DFT results

clean Mo(110), surface Mo atom (bonded to 10 Mo, and to O of the adsorbate; 0.1 Å above the adsorbate-free surface's top heavy atom; one of 2 alike) beside intact adsorbed EtOH, surface coverage 0.89 nm⁻²
functional: RPBE ΔSCF on r2SCAN+rVV10 geometries
binding energy of the Mo 3d5/2 photoemission line (zero at the Fermi level, calibrated using one measured line): 227.78 eV
Mo 3d5/2 relative binding energy (substrate line set to zero): -0.12 eV